DFT results

Formula, Space group, System, Method, E_ads(O) from HSE06+D4 [eV]
monoclinic Ta6W3Re, "P2_1/m, monoclinic", (10-2) surface plane, the study of adsorption in HSE06+D4 (starting from r²SCAN's structures), -2.64